Simulation summary

## single N-for-O substitution in amorphous-phase InGaZnO4, charge +1, as N bonded to an O, with O bonded to Ga at 1.85 Å, Ga at 1.97 Å, and N bonded to Ga at 1.94 Å, Zn at 1.97 Å, In at 2.28 Å
r2SCAN results
remark: a learned potential made the glass
O-N bond length: 1.531 Å
highest harmonic wavenumber of the defect's atoms, with the host held: 792 cm-1
Bader charge of that O: -0.94 e
Bader charge of that N: -0.91 e